Simulation summary

- ordered Hf0.5Zr0.5O2 [I41/a], (110) facet, 5.4 Å thick film: DFT-r2SCAN mean distance to the nearest neighbour 2.057 Å, distance between the film's outermost nuclei 4.679 Å, shortest distance between two atoms 1.956 Å
- ordered In0.5Al0.5P0.5As0.5 [Pmn21]: LAK (remark: doubtful: it includes the strain energy of another functional's geometry) formation energy -0.54 eV per atom
- tin platinum sulfide SnPtS4, two-dimensional (2D) nanosheet: DFT-PBEsol electron affinity 4.86 eV
- InGaPAs [I212121]: SevenNet-0 (machine-learned potential) shear modulus (Hill average) 25.19 GPa, Young's modulus (Hill average) 66.14 GPa, energy of mixing from In2PAs and Ga2PAs in the P-4m2 structure 11.11 meV/atom, Poisson's ratio (Hill average) 0.313, Vickers hardness (empirical estimate) 3.803 GPa, longitudinal speed of sound in a polycrystal 4.360 km/s
- CsCu2I3 [Cmcm], neutral I vacancy (4-fold site), 24-atom cell, from the pure elements: DFT-r2SCAN (remark: doubtful: it includes the strain energy of another functional's geometry) formation energy 2.63 eV
- Tl4HF3, two-dimensional (2D) nanosheet: revPBE (remark: doubtful) ionization energy 4.31 eV
- ordered Hf0.75Zr0.25N [C2/m]: DFT-PBEsol (remark: without LO-TO splitting) highest zone-center phonon 535 cm⁻¹
- Ti3IrSi4 [Pm], neutral Si-on-Ir antisite, 32-atom cell, from the pure elements: DFT (LDA) (remark: doubtful: it includes the strain energy of another functional's geometry) formation energy 2.19 eV